PdTaF6 in C2/m, No. 12 by rVV10 -> volume 15.2 Å³/atom
Ba7GaBi2O2 in I4/mmm by SevenNet-0 (machine-learned potential) -> volume 37.0 Å³/atom